Computed values

single Ru adatom at an A step (square microfacet) of Ru(0001) whose edge carries Sn in every third site
functional: transition-state theory on PBEsol
remark: the same calculation in r2SCAN+rVV10 missed its lab check on barriers; the adatom is metastable, as it's lower once it enters or rearranges the surface; functionals disagree on its spin; the added element's arrangement is assumed
hopping rate per path for step descent at 25 °C: 1.2e-06 s⁻¹
hopping rate per path for step descent at 100 °C: 0.0065 s⁻¹
hopping rate per path for step descent at 250 °C: 120 s⁻¹
hopping rate per path for step descent at 400 °C: 27000 s⁻¹

bare NiSi(010), in the setting Pnma, whose b is the shortest axis, surface Si atom (bonded to 4 Ni and Si, and to Cl of the adsorbate; 0.1 Å above the adsorbate-free surface's top heavy atom) beside reacted BCl3 (split into BCl2 (on Ni and Si) and Cl (on Si)), coverage 0.89 per nm²
functional: r2SCAN on r2SCAN+rVV10 geometries
remark: the thin slab distorts; the surface is metastable, as it has a lower form; other products may be lower
net Bader charge of the silicon atom in the ground state: 0.96 e
Bader charge on Si in the core-hole state, including the charge of the hole: 0.17 e

loss of one H atom from adsorbed N(CH3)2 to the W(110) surface, leaving CH3NCH2* and H*
functional: RPBE//rev-vdW-DF2
E_a from the adsorbed reactant: 0.54 eV

amorphous In-Ga-Zn-O (In:Ga:Zn = 4:2:3), Zn atom (bonded to 4 O; 3.48 Å from the defect) at an O vacancy holding two H (charge +2; as one H on metal and a hydroxyl; the missing O was bonded to 3 In and 1 Zn; nearest metals In at 2.0 Å, Zn at 2.1 Å, In at 2.3 Å, In at 2.7 Å and Ga at 3.1 Å)
functional: r2SCAN meta-GGA
remark: such values missed their lab check; a learned potential made the glass
C_Q(⁶⁷Zn): 24.6 MHz
electric field gradient asymmetry parameter: 0.69

CH3CCH* → CH2CCH* + H* on N/Ti-terminated TiN(100)
functional: r2SCAN+rVV10//rev-vdW-DF2
remark: not checked against measurements
reaction energy at infinite separation of the adsorbed species: -0.07 eV

a-InGaZnO4 at a low density of 4.75 g/cm³, In atom (neighbours O at 2.05, 2.07, 2.09 and 2.10 Å; nearest metal Ga at 3.17 Å; 4.37 Å from the defect) at an O vacancy (charge +1; the missing O was bonded to 1 In and 2 Ga; nearest metals In at 1.7 Å, Ga at 1.8 Å, Ga at 2.3 Å, Ga at 3.2 Å and Ga at 3.6 Å)
functional: HSE06 on r2SCAN geometries
remark: a learned potential made the glass; this form is never the stable one in HSE06
s-like net spin within the atom's PAW radius: 0.002 electrons
spin-up minus spin-down p occupancy of the atom's PAW sphere: 0.002 electrons
net spin of d character in the atom's projector augmented-wave sphere: 0.000 electrons

SiH3OC(CH3)(CHC(CH3)(O))* → SiH3* + acac* on Cu(111), acac: acetylacetonate
functional: harmonic transition-state theory on rev-vdW-DF2
remark: this method missed its lab check on barriers; it probably has a faster way to split
base-10 logarithm of the per-site reverse rate constant in s⁻¹ at 300 °C and unit coverages: 7.7
log10 of the reaction probability per gas-surface collision at 300 °C: -3.0

amorphous Si3N4 with 4.3 NH2 and 4.3 NH per 100 Å² of surface, reaction [C3H4F3S]* + MoCl5 → Cl* + [C3H4F3S]MoCl4 at a full inhibitor layer of CF3C2H4SH (bound by CF3C2H4SH + NH2* → C3H4SF3* + NH3; 3.4 per nm²), cell footprint 1.16 nm²
functional: optB88-vdW//r2SCAN+rVV10
remark: not checked against measurements; an unconfirmed saddle; its edge-sharing tetrahedra may be unusually reactive; one patch of a glass that a learned potential made; the slab has a lower form
transition-state energy relative to the separated reactants: 0.57 eV
reaction barrier from the adsorbed state: 1.36 eV

gas-phase reaction MoO2Cl2(OH2) → MoO2Cl2 + H2O
functional: a collision-limit estimate on ωB97M-V//PBE0-D3(BJ)
remark: not checked against measurements; at the collision or kT/h limit
upper bound on log10(k∞/s⁻¹) at 200 °C: 13.0

amorphous TiO2 with 4.1 OH per nm², reaction [C2H5O]* + Ru(EtCp)2 → EtCp* + [C2H5O]Ru(EtCp) (Ru(EtCp)2 = bis(ethylcyclopentadienyl)ruthenium) at a full inhibitor layer of ethanol (bound by EtOH + OH* → C2H5O* + H2O; 4.1 per nm²), less one molecule per cell,, 1.46 nm² cell
functional: rev-vdW-DF2//r2SCAN+rVV10
remark: not checked against measurements; from a constrained structure, not a true saddle; one patch of a glass that a learned potential made; the constraint may raise the top; the products lie above the transition state
transition-state energy relative to the separated reactants: 1.97 eV

amorphous In-Ga-Zn-O (In:Ga:Zn = 2:2:1), O atom (bonded to 1 In, 1 Ga and 1 Zn; 3.35 Å from the defect) at interstitial H (charge +1; as a hydroxyl; nearest metals Ga at 2.3 Å, Ga at 2.5 Å, Ga at 2.6 Å, In at 2.7 Å and In at 3.5 Å)
functional: r2SCAN meta-GGA
remark: not checked against measurements; a learned potential made the glass; includes a lasting rearrangement of the glass; without the cell's charged background, about 0.2 eV higher per unit of positive charge; with the core hole its sign may differ
initial-state O 1s core-level binding energy shift relative to the O average in the defect-free film: -0.80 eV
change in the atom's initial-state O 1s binding energy on introducing the defect: 0.06 eV

α-cristobalite SiO2(101) with 4.9 F per nm², ligand transfer F* + Hhfac → hfac* + HF, which hands hfac to a top Si atom (originally bonded to 3 O and 1 F), 1.63 nm² cell
functional: r2SCAN+rVV10
atomic charge of the reacting Si atom at the transition state from Bader analysis: 3.37 e
atomic charge of the reacting F atom at the transition state from Bader analysis: -0.80 e
atomic charge of the reacting H atom at the transition state from Bader analysis: 0.71 e

gaseous BCl2(OSiH3), name: dichloro(siloxy)borane
functional: ωB97M-V without VV10//ωB97X-D3(BJ)
remark: not checked against measurements
electronic contribution to the mean static polarizability: 10.5 Å3

4H-SiC (P63mc), F on C's site, on the quasi-cubic site of C, net spin 1 μB at charge 0 and 0 μB at charge -1, in a metastable form at charge -1
functional: DD-r2SCAN + one-dimensional multiphonon theory with HSE06 coupling
remark: such values missed their lab check badly, and real capture can be far faster
direct multiphonon electron capture cross-section at 300 K, charge state 0: 1e-14 cm²

Mo self-diffusion in bulk Mo
functional: r2SCAN+rVV10
remark: the same calculation in r2SCAN missed its lab check
diffusion activation energy Q, including any defect formation: 4.57 eV

TiAl3 (I4/mmm), B trapped at a vacancy of Ti, B next to 5 Al and 3 Ti, host Al displaced off the lattice sites
functional: r2SCAN meta-GGA
d_min(B-Al): 2.14 Å
d_min(B-Ti): 2.16 Å
d(B–V_Al) with the vacancy at the nearest ideal Al site: 0.51 Å
distance from B to the nearest Ti vacancy: 3.2 Å

the reaction CHNH2* → CNH2* + H* on Si-terminated hexagonal MoSi2(10-11)
functional: harmonic transition-state theory on optB88-vdW//rev-vdW-DF2
remark: the same calculation in rev-vdW-DF2 missed its lab check on barriers
log10(k_f/s⁻¹) at 200 °C: 7.5
log10(k_f/s⁻¹) at 300 °C: 8.6
log10(k_f/s⁻¹) at 400 °C: 9.5
base-10 logarithm of the per-site reverse rate constant in s⁻¹ at 300 °C and unit coverages: 7.1

the transition state of the gas-phase ligand exchange BBr3 + AlCl3 → BBr2Cl + AlBrCl2, singlet path, step 2 of 2
functional: ωB97X-D3(BJ)
B–Br separation for the bond that undergoes scission in the reaction: 2.67 Å
Mayer bond order of the B–Br bond broken in the reaction: 0.30
Al–Cl separation for the bond that undergoes scission in the reaction: 2.38 Å
Mayer bond order of the Al–Cl bond broken in the reaction: 0.53
separation of the boron and chlorine atoms between which the reaction forms a bond: 1.85 Å
Mayer bond order of the B–Cl bond formed in the reaction: 0.98

H abstraction from adsorbed SiH3OC(CH3)(CHC(CH3)(O)), giving SiH2OC(CH3)(CHC(CH3)(O))* + H*, on Rh(111)
functional: rev-vdW-DF2
remark: this method missed its lab check; the path may rise further; the barrier may be far too high, as the path may not begin at the reactant's lowest pose; it probably has a faster way to split; only an estimate, as no saddle converged; a reactant or product has no intact minimum; further bonds break past the saddle
TS energy vs. gas-phase reactant: -0.81 eV

wurtzite ZnO, Vac_Zn, charge 0, spin 1, about Cs symmetry, nucleus: Zn with 4 O at 1.94 to 2.00 Å, 2.0 Å from the atom with the most spin, mean of 2 alike, the lower in isotropic coupling's size of 2 such
functional: PBEsol on HSE06 geometries
remark: the isotropic part lacks core polarization
isotropic part of the zinc-67 hyperfine coupling: -7.26 MHz
Zn-67 anisotropic HFCC A_dip (A∥ = A_iso + 2A_dip): -0.88 MHz

AlN(10-10), with one NH2 on each top Al and one H on each top N, band of the bend of NH bonded to three Al (the 3rd highest in wavenumber of 3 such; 2 modes per cell) at the reacting site after the step N-H* + HfCl4 → N-HfCl3* + HCl, 0.9 nm² cell
functional: HSE06-D3(BJ)
remark: the product may have lower forms
intensity-weighted ⟨ν̃_harm⟩: 951 cm^-1

amorphous phase of HfSiO4, reaction Si-O + H2 → Si-H + H-O of one molecule with one Si-O bond, for cleavage of one typical Si–O bond of length 1.65 Å, Si center bound to 4 O, departing O bound to 1 Si and 2 Hf, angles at O of 95° and 127° to the bond
functional: r2SCAN on r2SCAN+rVV10 geometries
remark: not checked against measurements; a learned potential made the glass; the search is unsure in glasses with a metal
energy of the unreacted molecule adjacent to the bond vs. the isolated molecule and guest-free glass: 0.03 eV

V_C near the 4H-SiC/SiO2 interface, SiO2 on both polar faces, 1.3 Å into the 4H-SiC from interface 1, the Si face, (0001), of 4H-SiC against SiO2, at a site bonded to 4 Si, Fermi level at the VBM of 4H-SiC, against graphite
functional: r2SCAN meta-GGA
remark: one site in one model; includes a wider rearrangement of the stack; not checked against measurements
E^f (q = 0): 4.61 eV

isolated slab with 6 metal-atom layers built from bulk antipolar Pbca HfO2 in the (100) orientation, hkl in the 10.0 × 5.2 × 5.0 Å cell setting, O → 2 F substitution at a coverage of 2 per 26 Å² on each surface
functional: one-shot HSE06 on r2SCAN+rVV10 orbitals and geometries
remark: not checked against measurements
surface energy per unit area (mean of both faces, relative to the crystal and free HF and H2O at 0 K): -1.0 J/m2
E_rel w.r.t. bulk monoclinic P21/c, HF(g) and H2O(g) at 0 K: -204.8 meV per cation
relative energy of the parent bulk polymorph, referenced to bulk monoclinic P21/c: 56.9 meV per cation
ΔE_rxn per O exchanged for 2 F (clean-slab reference, HF consumed, H2O formed, negative if favored): -2.392 eV
IP − IP_bare (each from the bulk valence band edge and averaged over both faces): -0.09 eV